First-principles data

cesium cobalt fluoride (CsCo2F7) in Pmma, no. 51 by r2SCAN+U → site magnetic moment (max.) 3.08 μB, spontaneous magnetization 0.00 T, energy of the lowest non-ferromagnetic order relative to the ferromagnetic state -152 meV per magnetic atom